Calculated properties

We ran r²SCAN+U on KMn(PO₄)₂ in P1̄ and found that its mean Mn spin magnetic moment including the spin polarization it induces is 2 μ_B.